O vacancy with added H near the amorphous Al2O3/amorphous SiO2 interface, z = 1.2 Å into amorphous Al2O3, with z = 0 at interface 2 / hybrid DFT (HSE06) (remark: one site in one model; a metastable level; the passivant doesn't stay bonded at the defect; includes a wider rearrangement of the stack; an unsure charge correction; this method missed its lab check) / defect level (+3/+2) above E_V of a-Al2O3 3.18 eV